DFT results

1. Al(N(CH3)2)2(acac) adsorbed on Al-terminated RuAl(100), acac: acetylacetonate: rev-vdW-DF2 shortest Al(adsorbate)–Al(surface) bond length 3.00 angstrom, d(C_ads–Al_surf), shortest 2.17 angstrom, d(O_ads–Al_surf), shortest 1.91 angstrom, d(N_ads–Al_surf), shortest 2.08 angstrom, d_max(C-C) within the adsorbate 1.52 angstrom, longest Al-O bond length in the adsorbate 1.87 angstrom
2. Al(CH3CH(CH2)CH3)I2 adsorbed on Al-terminated θ-CuAl2(001): rev-vdW-DF2 shortest Al(adsorbate)–Al(surface) bond length 2.58 angstrom, d(I_ads–Al_surf), shortest 2.80 angstrom, intramolecular Al–C bond length of the adsorbed species 1.99 angstrom, d_max(C-C) within the adsorbate 1.54 angstrom, longest Al-I bond length in the adsorbate 2.77 angstrom
3. Al/Sc-terminated Al3Sc(111) with adsorbed AlCl3: rev-vdW-DF2 shortest Al(adsorbate)–Al(surface) bond length 2.62 angstrom, d(Al_ads–Sc_surf), shortest 3.14 angstrom, d(Cl_ads–Sc_surf), shortest 2.65 angstrom, d(Cl_ads–Al_surf), shortest 2.84 angstrom, longest Al-Cl bond length in the adsorbate 2.35 angstrom